Calculated properties

At the LDA level, Li₂AuF₅ [Cmcm] (remark: doubtful: it relaxed to a cell whose proportions differ from the given one's by over 8%) shows an electron effective mass m* of 2.10 mₑ.
According to SCAN, HfSi₅C₆ [P3m1] has an electron effective mass m* of 0.48 mₑ.
At the PBEsol+U level, KLaTi₂O₆ [Amm2] (+3.38% shear, axes [100] and [001]) shows an electron effective mass m* of 1.06 mₑ.
According to PBE, CuGaAsF [I2₁2₁2₁] has an electron effective mass m* of 0.15 mₑ.
At the rVV10 level, Ge2BiAsTe5 [P3m1] (remark: doubtful: the gap is so narrow that the bands may be inverted) shows an electron effective mass m* of 0.08 mₑ.
According to revPBE+D3(BJ), sinoite (Si₂N₂O) (+1% biaxial (001) strain at constant perpendicular cell length) has an electron effective mass m* of 0.48 mₑ.
According to PBEsol, SnC [P6₃mc] (+3% uniaxial strain parallel to [11̄00]) has an electron effective mass m* of 0.08 mₑ.
According to r²SCAN, Li₂SrTa₂O₇ [I4/mmm] has an electron effective mass m* of 0.45 mₑ.
According to PBE, Ga₂AlAs₃ [C222₁] has an electron effective mass m* of 0.04 mₑ.
At the PBE level, AlSb [F4̄3m] (remark: doubtful) shows an electron effective mass m* of 0.31 mₑ. Experimentally, AlSb (F-43m) has an electron mass of 0.3 m_e (mean value).
At the PBEsol level, BaAg₂ZrTe₄ [Cmm2] shows an electron effective mass m* of 0.46 mₑ.
At the r²SCAN level, In₂GaAlP₄ [P4̄m2] shows an electron effective mass m* of 0.15 mₑ.